DFT results

CoAl in No. 221, one He atom captured by the Al monovacancy, helium with 8 Co and 6 Al in its coordination shell by DFT-r2SCAN (remark: run without spin, though r2SCAN would give the crystal moments) => shortest He-Co interatomic distance 2.48 angstrom, shortest He-Al interatomic distance 2.78 angstrom, He offset from the closest perfect-lattice Al position (a vacancy) 0.00 angstrom